DFT results

HgCd3Se2Te2 in Cmm2, orthorhombic by DFT-r2SCAN (remark: without LO-TO splitting) → top optical phonon 172 cm⁻¹
NaGeSb in R3m by DFT-PBEsol (remark: without LO-TO splitting) → top optical phonon 219 cm⁻¹